1. CaZr(BO3)2 (space group R-3): r²SCAN density 3.65 g/cm³, energy above competing phases 6 meV/atom, cohesive energy 6.86 eV/atom
2. Sc2NiCu (space group P21/m), (10-2) surface, no spin: r²SCAN work function 3.45 eV
3. Y3MgSn2 (space group P4/mmm): r²SCAN formation energy -0.69 eV per atom
4. CW₉ (space group Pmmn, #59): r²SCAN volume 14.9 Å³ per atom